Calculated properties

At the DD-PBE0 on HSE06 geometries level, a vanadium-for-Si substitution paired with a Ga-for-Si substitution in 4H-carborundum (4H polytype, charge -1, spin 1/2, on the hexagonal site of Si and the quasi-cubic site of Si, about Cs symmetry, nucleus: Si with 4 C at 1.86 to 1.89 Å, 3.1 Å from the atom with the most spin, mean of 4 alike) (remark: the isotropic part lacks core polarization) shows an isotropic hyperfine constant a(²⁹Si) of -29.0 MHz and a silicon-29 dipolar hyperfine coupling constant (A∥ − A_iso)/2 of -1.59 MHz.